DFT results

formula & space group & functional & result \\
\hline
KLi$_{3}$Nb$_{4}$O$_{12}$ & #146 & HSE & computed smallest direct gap 4.45 eV \\
HgTaS$_{2}$ & #194 & r2SCAN+rVV10 & width of the transparency window above the lowest plasmon 0.00 eV; width of the photon-energy interval showing hyperbolic behaviour 0.13 eV; chroma in the L*a*b* color space 8; L* 56; a* value 4; CIELAB yellow-blue coordinate b* -7 \\
K2ThAs2O6 & R-3m & r2SCANh & computed smallest direct gap 5.02 eV; computed band gap including spin-orbit coupling 5.00 eV; density 4.87 g/cm3 \\
NbOsSb & #216 & PET-OMAD & thermal pressure coefficient at room temperature from a machine-learning potential 3.40 MPa/K \\
Be$_{3}$WN$_{4}$ & #186 & r²SCAN & electronic dielectric permittivity ε$_{el}$ (r2SCAN meta-GGA) 5.72 \\
Ruddlesden-Popper Ca$_{4}$Mn$_{3}$O$_{10}$ & - & r2SCAN+U, harmonic & average vibrational frequency from r2SCAN with a Hubbard U correction 359 cm-1; maximum phonon frequency ω$_{max}$ calculated with r²SCAN+U 803 cm-1; vibrational zero-point energy at the r2SCAN+U level 66.8 meV atom⁻¹ \\
HfReBeB & #38 & r²SCAN & electrical resistivity at 300 K 28 μΩ·cm \\
MgGa & P4/mmm & r²SCAN & density 4.24 g/cm3; E$_{coh}$ 2.40 eV/atom; electronic DOS g(E$_{F}$) 0.312 per eV per atom \\